Computed values

Task: estimate the r²SCAN+D3(BJ)-ATM result for MgSc2SnO6 in No. 164.
Answer: hole conductivity effective mass (directional harmonic mean) 1.908 m₀

Q: What does rSCAN give for MgCd2Hg2Se5 in No. 119?
A: The hole conductivity effective mass (directional harmonic mean) is 0.185 m₀.

Task: estimate the r²SCAN result for Fr2As3 in Fmmm.
Answer: hole conductivity effective mass (directional harmonic mean) 0.631 m₀

Q: What does GAM give for CdSnO3 in R3c?
A: The hole conductivity effective mass (directional harmonic mean) is 2.406 m₀.

Task: estimate the HSE result for Ti3MnO8 in No. 8.
Answer: hole conductivity effective mass (directional harmonic mean) 2.964 m₀ and maximum local spin moment 2.626 μ_B

Task: estimate the GGA-PBEsol result for Mg5ZnGeO8 in No. 71 (remark: doubtful).
Answer: hole conductivity effective mass (directional harmonic mean) 1.576 m₀

Q: What does r²SCAN+D3(BJ) give for silicon disulfide (SiS2) in No. 137 (remark: doubtful)?
A: The hole conductivity effective mass (directional harmonic mean) is 0.975 m₀ and the Hill-averaged Poisson ratio is 0.245.

Task: estimate the LAK result for Ba3TaN3 in Cmcm.
Answer: hole conductivity effective mass (directional harmonic mean) 0.988 m₀